| formula | symmetry | method | plasma frequency [eV] | rms Fermi velocity [×10⁵ m/s] | resistivity times mean free path [×10⁻¹⁶ Ω m²] | lowest plasma frequency [eV] | highest plasma frequency [eV] | resistivity times mean free path along best axis [×10⁻¹⁶ Ω m²] |
|---|---|---|---|---|---|---|---|---|
| Ti₂MnGa | #123 | DFT (r2SCAN) | 2.56 | 3.48 | 28.8 | 2.47 | 2.72 | 23.1 |
| VCr14Mn | Cmmm | DFT (r2SCAN) | 2.03 | 3.42 | 46.1 | 2.02 | 2.04 | 45.3 |